First-principles data

Compound	Space group	Functional	Remark	Result
Cu2SiO4	I-42m	r²SCAN	-	current spin polarization along the optimal direction 0.00 %; maximum altermagnetic spin splitting 0.00 eV; mean altermagnetic spin-splitting energy ⟨ΔE⟩ 0.000 eV; energy of the lowest non-altermagnetic order relative to the lowest altermagnetic order -18.1 meV per magnetic atom
Ca2MnRuO6	P21/c	r²SCAN	not an altermagnet	current spin polarization along the optimal direction 0.00 %; maximum altermagnetic spin splitting 0.00 eV; mean altermagnetic spin-splitting energy ⟨ΔE⟩ 0.000 eV
Y3Zr2N4	P-3m1	r²SCAN+rVV10	not an altermagnet	current spin polarization along the optimal direction 0.00 %
RuCaSiO5	C2/c	r²SCAN	not an altermagnet	current spin polarization along the optimal direction 0.00 %; maximum altermagnetic spin splitting 0.00 eV; mean altermagnetic spin-splitting energy ⟨ΔE⟩ 0.000 eV
Ga4RhCo2	I4/mmm	r²SCAN	-	current spin polarization along the optimal direction 25 %; maximum altermagnetic spin splitting 0.73 eV; mean altermagnetic spin-splitting energy ⟨ΔE⟩ 0.121 eV; energy of the lowest non-altermagnetic order relative to the lowest altermagnetic order 0.0 meV per magnetic atom
Gd2SiO5	P21/c	r²SCAN	not an altermagnet, but too close in energy to one to be ranked	current spin polarization along the optimal direction 0.00 %; maximum altermagnetic spin splitting 0.00 eV; mean altermagnetic spin-splitting energy ⟨ΔE⟩ 0.000 eV
Mo2MnO7	C2/c	r²SCAN	not an altermagnet	current spin polarization along the optimal direction 0.00 %; maximum altermagnetic spin splitting 0.00 eV; mean altermagnetic spin-splitting energy ⟨ΔE⟩ 0.000 eV
CuCaO2	Cmmm	r²SCAN+U	not an altermagnet	current spin polarization along the optimal direction 0.00 %; maximum altermagnetic spin splitting 0.00 eV; mean altermagnetic spin-splitting energy ⟨ΔE⟩ 0.000 eV
BeCoMn2	P42/mnm	r²SCAN	-	current spin polarization along the optimal direction 64 %; maximum altermagnetic spin splitting 0.59 eV; mean altermagnetic spin-splitting energy ⟨ΔE⟩ 0.045 eV; energy of the lowest non-altermagnetic order relative to the lowest altermagnetic order 44.2 meV per magnetic atom
MgCu3O4	Pmm2	r²SCAN+U	not an altermagnet	current spin polarization along the optimal direction 0.00 %; maximum altermagnetic spin splitting 0.00 eV; mean altermagnetic spin-splitting energy ⟨ΔE⟩ 0.000 eV
WFeSi	Pnma	r²SCAN	-	current spin polarization along the optimal direction 11 %; maximum altermagnetic spin splitting 0.50 eV; mean altermagnetic spin-splitting energy ⟨ΔE⟩ 0.078 eV; energy of the lowest non-altermagnetic order relative to the lowest altermagnetic order 9.2 meV per magnetic atom
NaGaCr4S8	F-43m	r²SCAN	-	current spin polarization along the optimal direction 0.00 %; maximum altermagnetic spin splitting 0.00 eV; mean altermagnetic spin-splitting energy ⟨ΔE⟩ 0.000 eV; energy of the lowest non-altermagnetic order relative to the lowest altermagnetic order -56.0 meV per magnetic atom